| Crystal | Symmetry | Method | Mean nearest-neighbour distance of Te [Å] | Mean nearest-neighbour distance of Se [Å] |
|---|---|---|---|---|
| CsTl2NbTeSe3 | Cm | HSE06 hybrid DFT | 2.638 | 2.386 |